Crystal, Symmetry, System, Method, Remark, Result
rutile (titanium(IV) oxide), -, substitutional As impurity at the O site (As_O), DD-RSH-CAM, an unsure finite-size correction; this method missed its lab check, transition level ε(+5/+4) measured from the VBM 3.45 eV; transition level ε(+5/+4) measured down from the CBM 0.63 eV
SiO2 on the polar faces of 4H-SiC (model 4), -, "C dangling bond (backed by three Si, a C adatom on the hollow site) (charge +1; 0.3 Å into the amorphous SiO2 from the interface at the Si face (0001) of 4H-SiC; nearest its centre are C at 0.0 Å, Si at 2.0 Å and Si at 2.0 Å) in a stack", PBEsol on HSE06 geometries, atoms' shifts narrowly missed their lab check; one small model of the interface, "initial-state C 1s binding energy shift due to the defect, for a single atom 0.0 Å from the defect centre 2.65 eV; mean defect-induced chemical shift of the silicon 2p binding energy (initial state, 3 atoms at 2.0 Å from the defect centre) 0.76 eV; mean defect-induced chemical shift of the carbon 1s binding energy (initial state, 3 atoms at 2.6 Å from the defect centre) 1.00 eV; initial-state O 1s binding energy shift due to the defect, for a single atom 3.2 Å from the defect centre 0.43 eV; initial-state O 1s binding energy shift due to the defect, for a single atom 3.3 Å from the defect centre 0.31 eV; defect-induced initial-state O 1s binding-energy shift for one atom 3.6 Å from the defect center (lower-valued of 2 site types at that distance) 0.18 eV"
amorphous InGaZnO4 of low density (4.75 g/cm³), -, "O atom (bonded to 1 In, 1 Ga and 1 Zn at 1.85 to 2.06 Å), defect-free, quenched sample 2", r2SCAN with semicore states, such values missed their lab check; a learned potential made the glass, ¹⁷O QCC (C_Q) 4.37 MHz
gaseous SiH3N(CH3)2, -, -, PBE0-D3(BJ), -, d_min(C-H) 1.090 angstrom; maximum carbon–hydrogen bond distance 1.10 angstrom; d_C-N 1.44 angstrom; d_Si-N 1.72 angstrom; d_min(Si-H) 1.490 angstrom; maximum silicon–hydrogen bond distance 1.50 angstrom
N on O's site in amorphous In-Ga oxide (In:Ga = 2:1), -, "at an O site originally bonded to Ga at 1.83 Å, In at 2.11 Å, In at 2.19 Å", r2SCAN, "a learned potential made the glass; not checked against measurements, and a related check on crystals missed; a single hole may be bound too weakly; one site in one model", transition level ε(+1/0) measured down from the CBM 0.84 eV; transition level ε(0/-1) measured down from the CBM 0.11 eV; transition level ε(+1/0) measured from the VBM 0.70 eV; transition level ε(0/-1) measured from the VBM 1.43 eV
dissociative electron attachment to gas-phase SiF₂(SH) producing SiF₂⁻ and SH, -, -, r2SCAN-D4//ωB97X-D3(BJ), not checked against measurements, thermochemical threshold at 0 K 1.58 eV
amorphous SiO₂ surface with 4.1 OH groups per nm², -, "band of the O-H stretch of OH bonded to Hf and Si (one mode per cell) at the reacting site before the step O-H* + (O)2HfCl2* → (O)3HfCl* + HCl (earlier: HfCl4 binds at O-H and loses Cl as HCl, then the grafted group loses Cl as HCl to another O-H), cell covering 1.5 square nanometres", PBEsol, "one small patch, and a learned potential made the glass", mean bond distance of the stretching bonds 0.986 angstrom
clean W(110), -, "N atom (bonded to 4 W of the surface) of reacted NO (split into N (on W) and O (on W)), at a coverage of 0.88/nm²", RPBE ΔSCF on r2SCAN+rVV10 geometries, "its lab check passed, but had no case like this; other products may be lower", "EB(N 1s) (EF = 0, calibrated to one experimental line) 396.74 eV"
gaseous ICl2⁺, -, "singlet, cation of: iodine dichloride", ωB97X-D3(BJ), -, zero-point energy 0.063 eV
gas-phase reaction SiI(CH3)3 → Si(CH2)(CH3)2 + HI, -, -, transition-state theory on CCSD(T)//ωB97M-V with Lindemann falloff, the same calculation in ωB97M-V missed its lab check on main-group rates; the saddle lies below the separated products, log₁₀ of the unimolecular rate constant k_uni (s⁻¹) at 300 °C in 100 Pa of N₂ -12.9
gas-phase proton-transfer reaction AlF₃ + CH₃OH → Al(CH₃O)F₂ + HF, -, -, collision-limit rate theory on r2SCAN-D4//ωB97X-D3(BJ), "the same calculation in ωB97M-V missed its lab check on rates; no saddle was found, and the real rate may be far lower; the pair may be trapped as a complex", "log10 k∞ at 100 °C (upper limit, k∞ in cm³ molecule⁻¹ s⁻¹) -15.1; log10 k∞ at 200 °C (upper limit, k∞ in cm³ molecule⁻¹ s⁻¹) -13.8; log10 k∞ at 300 °C (upper limit, k∞ in cm³ molecule⁻¹ s⁻¹) -13.0; log10 k∞ at 400 °C (upper limit, k∞ in cm³ molecule⁻¹ s⁻¹) -12.4"
clean (001) surface of silicon with 2×1 periodicity, -, "reaction NH3(g) → NH2* + H* (dissociative adsorption) at the two atoms of one dimer (bare Si and bare Si), cell cross-section 2.36 nm² parallel to the surface", r2SCAN+rVV10, -, "d(N–Si) at the TS (bond formed) 1.84 angstrom; d(H–Si) at the TS (bond formed) 1.79 angstrom; TS bond length of the N–H bond that is cleaved 1.44 angstrom; lower bound on ν‡ (imaginary mode, absolute value) 1383 cm-1"
clean RuAl(110) surface, -, "recoil ejection of Al from the surface, kick along the outward normal to the Al atom, which has 6 Al-Ru and 4 Al-Al bonds to the surface and lies 0.01 Å below the highest atom, 1.00 nm² cell at 0 K, one trajectory after a recoil of 7.821 eV", r2SCAN molecular dynamics, -, force on aluminum directed back towards the surface at 7.29 fs 1.62 eV/Å; force on aluminum directed back towards the surface at 15 fs 2.34 eV/Å; force on aluminum directed back towards the surface at 22 fs 2.62 eV/Å; force on aluminum directed back towards the surface at 31.51 fs 2.15 eV/Å; force on aluminum directed back towards the surface at 42.53 fs 1.48 eV/Å; force on aluminum directed back towards the surface at 52.99 fs 1.19 eV/Å
"loss of one H atom from adsorbed CH₃NH to the Mo(110) surface, leaving CH₃N* and H*", -, -, rev-vdW-DF2, -, "stretched N-H bond length in the TS geometry (bond breaking) 1.24 angstrom; imaginary frequency of the transition state (magnitude, rigid slab) 765 cm-1; transition-state net Bader charge of the adsorbate -0.74 e; ZPE(TS) − ZPE(reactant state) -0.18 eV"
hydrogen-free silicon oxycarbide glass with 9 atomic percent carbon (simulated as Si₄₂C₁₀O₆₄), -, "one Ne atom, bottleneck of one cell, ring = 14 Si + 1 C + 13 O, d(bottleneck center–nearest atom) = 2.97 Å in the unperturbed host, guest–host d_min = 2.97 Å for Ne···O", r2SCAN+rVV10, "the glass is a bond-switching model; the top is approximate, as no saddle converged", "jump length across the barrier 2.7 angstrom; net displacement of the most displaced host atom in the barrier-crossing event 0.0 angstrom; ΔE‡ for that one hop from the shallower to the deeper site (coarser settings) 0.02 eV; barrier height of that single hop above the lower of its two minima, at coarser numerical settings 0.03 eV"
N on O's site in amorphous In-Ga-Zn oxide (In:Ga:Zn = 5:1:3), -, "at an O site originally bonded to Zn at 1.99 Å, In at 2.08 Å, Zn at 2.12 Å, In at 2.19 Å, Fermi level at the conduction band minimum, against ½N2 and ½O2", DD-PBE0, "a learned potential made the glass; not checked against measurements, and a related check on crystals missed; one site in one model; may include the glass's own relaxation", formation energy at charge +1 5.31 eV; formation energy at charge -1 3.67 eV
alpha-aluminum(III) oxide, No. 167, "substitutional Ca impurity at the Al site (Ca_Al), q = -1, defect density 1×10²⁰ cm⁻³, without phonon-carrier scattering, orientational average", r2SCAN + T-matrix and Boltzmann transport, this method missed its lab check on dopants that give free carriers, κ_lat at 300 K with the defects modeled as pure mass disorder 38.6 W/mK
Mo(CH3C(CH2)(CH3)N)((CH3)3CN)(N(CH3)2)2 adsorbed on Mo/N-terminated β-Mo2N(001), -, -, rev-vdW-DF2, this method missed its lab check, "formation energy ΔEf with respect to solid molybdenum and gaseous CH₄, NH₃ and H₂ 5.35 eV"
IrAl, Pm-3m, Al vacancy, RPBE, the same calculation in r2SCAN missed its lab check on diffusion in compounds, diffusion barrier 2.21 eV
(0001) surface of β-Si₃N₄ terminated by NH₂ (6.0 nm⁻²) and NH (6.0 nm⁻²), -, "etch step (*N)2(*NH)SiF + HF(g) + H2O(g) → (*N)2SiF2···*NH2 + H2O(g) (HF adding across the Si-N back bond (to *NH), with H2O as the proton's relay; biaxially strained by +4%), computational cell spanning 1.62 nm² in the surface plane", RPBE//r2SCAN+rVV10, r2SCAN+rVV10 missed its lab check on barriers; the saddle covers only part of the step, "energy barrier from the adsorbed reactants to the transition state 1.36 eV; TS energy relative to isolated reactants 0.66 eV; reverse activation energy relative to the adsorbed products 0.28 eV; ΔE_overall (maximum of later-state minus earlier-state energy, incl. desorption) 1.36 eV"
"SiH₂F-H + H₂O₂ reaction (Si–H oxidation, aqueous)", -, "3 extra explicit H2O, [etchant] = 1 M, multistep oxidation, not the lowest path found", r2SCAN-D4/SMD//B3LYP-D4, "this method missed its lab check; rough, as a constrained structure stands in for a saddle", Gibbs free energy barrier at 25 °C (largest rise from the reactants or any preceding minimum) 60.4 kJ/mol
"a single H adatom on bare tetragonal W2N(001), of the β-Mo2N type", -, -, rev-vdW-DF2, "the surface is metastable, as it has a lower form", "d_min(adatom–W) at the lowest-energy adsorption site 1.75 angstrom; zad − z_top(clean) at the lowest-energy site 1.59 angstrom; Bader partial charge at the energetically preferred site -0.40 e; adatom local spin magnetic moment, magnitude, by Hirshfeld analysis at the energetically most favorable site 0.00 μ_B"
gas-phase reaction NbBr5 + NH3 → NbBr4(NH2) + HBr, -, -, PBE0-D3(BJ), not checked against measurements, "298 K reaction enthalpy 29.6 kJ/mol; ΔrS(298 K, 1 bar) 4 J/(mol K)"
single Ti atom on suspended monolayer h-BN with a six-atom nanopore (one ring missing), -, -, RPBE on r2SCAN+rVV10 geometries, the same calculation in r2SCAN+rVV10 missed its lab check, "adsorption energy at the most stable site, relative to the isolated atom (positive = bound) 6.42 eV; energy at the global minimum site vs. adatom on the pristine sheet -6.05 eV"